DFT results

| Formula | Symmetry | Case | Theory | Remark | Result |
|---|---|---|---|---|---|
| ZrGeSi2O8 | P2/m | - | DFT-LDA | - | harmonic average of the effective mass of holes over crystal directions 1.601 m0 |
| Bi2Sb2Se3STe2 | R3m | - | PBE+D3(BJ) | - | harmonic average of the effective mass of holes over crystal directions 0.146 m0; energy relative to the Pm ordering -1.636 meV per atom |
| Sc3In2N5 | R-3m | +1.5% biaxial strain in the (0001) plane | GGA-PBEsol | - | harmonic average of the effective mass of holes over crystal directions 0.573 m0; energy relative to the unstrained structure 6.987 meV per atom; average in-plane normal stress (+ tensile, − compressive) 6.408 GPa |
| SiGe5N8 | Pm | under biaxial strain of +1.5% in the (010) plane, other dimensions fixed | GGA-PBEsol | doubtful | harmonic average of the effective mass of holes over crystal directions 3.765 m0 |
| AlScYN3 | P3m1 | - | GGA-PBE | - | harmonic average of the effective mass of holes over crystal directions 0.422 m0; polycrystalline shear modulus in the Voigt-Reuss-Hill approximation 109.5 GPa; VRH Young's modulus 275.6 GPa; elastic constant C11 348.4 GPa; elastic constant C12 126.7 GPa |
| smithsonite (zinc(II) carbonate) | R-3c | biaxially strained by +1% in the (0001) plane | WC | - | harmonic average of the effective mass of holes over crystal directions 1.676 m0; energy relative to the unstrained structure 1.672 meV per atom; average in-plane normal stress (+ tensile, − compressive) 2.871 GPa |
| potassium aluminium tetrafluoride | I-4m2 | - | r2SCAN meta-GGA | - | harmonic average of the effective mass of holes over crystal directions 4.048 m0 |
| Ga4I7 | R-3m | - | GGA-PBEsol | - | harmonic average of the effective mass of holes over crystal directions 0.945 m0 |
| BaCaSn2O6 | Amm2 | on the lattice of BaCaTi2O6 | GGA-PBEsol | - | harmonic average of the effective mass of holes over crystal directions 1.132 m0 |
| SnSrBr4 | P4/nmm | - | r2SCAN+D3(BJ) | - | harmonic average of the effective mass of holes over crystal directions 1.010 m0 |
| NbTaSc2O8 | P2 | - | GGA-PBEsol | doubtful | harmonic average of the effective mass of holes over crystal directions 2.661 m0 |
| CdLi6Cl8 | Fm-3m | - | DFT-LDA | doubtful | harmonic average of the effective mass of holes over crystal directions 1.229 m0 |
| Y2TaNbO8 | C222 | +2.4% uniaxial strain along [001], other dimensions held | GGA-PBE | doubtful | harmonic average of the effective mass of holes over crystal directions 2.921 m0 |
| Ti2SrCaO6 | P4mm | biaxially strained by +3% in the (001) plane | GLLB-SC | doubtful | harmonic average of the effective mass of holes over crystal directions 1.812 m0 |
| SnTi2PbO6 | Fm-3m | - | PBE+U | - | harmonic average of the effective mass of holes over crystal directions 0.426 m0 |
| AlGa2InAs4 | P-4m2 | -3.6% uniaxial deformation along [100], cell otherwise fixed | GGA-PBEsol | - | harmonic average of the effective mass of holes over crystal directions 0.086 m0; energy relative to the unstrained structure 12.69 meV per atom; uniaxial normal stress (compression negative) -4.844 GPa |
| GeSi2N4 | Pm | biaxially strained by -1% in the (100) plane | GFN1-xTB (tight binding) | - | harmonic average of the effective mass of holes over crystal directions 2.015 m0; energy relative to the unstrained structure 2.209 meV per atom; average in-plane normal stress (+ tensile, − compressive) -3.024 GPa |
| LiNaB2O4 | C2 | - | LAK | - | harmonic average of the effective mass of holes over crystal directions 3.073 m0 |
| SnZrGeSi3N8 | R3m | uniaxial strain ∥ [0001]: +1.2% | DFT-LDA | - | harmonic average of the effective mass of holes over crystal directions 0.433 m0 |
| Rb2MoO4 | C2/m | +2.25% uniaxial strain along [100] | GGA-PBEsol | - | harmonic average of the effective mass of holes over crystal directions 3.711 m0; energy relative to the unstrained structure 0.953 meV per atom; uniaxial normal stress (compression negative) 0.786 GPa |
| InScN2 | Pmm2 | under biaxial strain of +1.5% in the (001) plane, other dimensions fixed | GGA-PBEsol | doubtful | harmonic average of the effective mass of holes over crystal directions 0.485 m0; energy relative to the unstrained structure 7.289 meV per atom |
| LiGeH3O3 | Pna21 | - | r2SCAN+D3(BJ) | - | harmonic average of the effective mass of holes over crystal directions 2.863 m0 |
| ZnMg5O6 | C2/m | biaxially strained by +0.75% in the (010) plane | GGA-PBE | doubtful | harmonic average of the effective mass of holes over crystal directions 1.579 m0 |
| hexagonal GaInO3 | P63/mmc | biaxially strained by +1% in the (0001) plane | mBJ | - | harmonic average of the effective mass of holes over crystal directions 1.886 m0 |
| MoWS2Se2 | Pm | biaxially strained by +1% in the (001) plane | GFN1-xTB (tight binding) | - | harmonic average of the effective mass of holes over crystal directions 0.649 m0; energy relative to the unstrained structure 2.175 meV per atom; average in-plane normal stress (+ tensile, − compressive) 1.872 GPa |
| Li6PAs | P-6m2 | - | GGA-PBEsol | - | harmonic average of the effective mass of holes over crystal directions 0.515 m0 |
| Al3GaIn2N6 | Cm | biaxially strained by -1.5% in the (001) plane | PBE+D3 | doubtful | harmonic average of the effective mass of holes over crystal directions 1.150 m0 |
| hexagonal molybdenum(IV) telluride | - | - | DFT-LDA | - | harmonic average of the effective mass of holes over crystal directions 1.503 m0 |
| Cs2PbSnI6 | Pmc21 | - | GGA-PBE | doubtful: the k-points may have missed a band edge, or a crossing of bands | harmonic average of the effective mass of holes over crystal directions 0.761 m0 |
| GaInS2 | R3m | - | optB88-vdW | - | harmonic average of the effective mass of holes over crystal directions 0.247 m0; polycrystalline shear modulus in the Voigt-Reuss-Hill approximation 17.48 GPa; VRH Young's modulus 44.00 GPa; elastic constant C11 80.75 GPa; elastic constant C12 23.49 GPa |
| SnGeO3 | Amm2 | - | GGA-PBEsol | - | harmonic average of the effective mass of holes over crystal directions 1.433 m0 |
| cubic scandium sesquioxide | Ia-3 | +2.25% shear deformation between [001] and [110] | GGA-PBE | - | harmonic average of the effective mass of holes over crystal directions 1.658 m0; energy relative to the unstrained structure 1.585 meV per atom; shear stress component 1.895 GPa |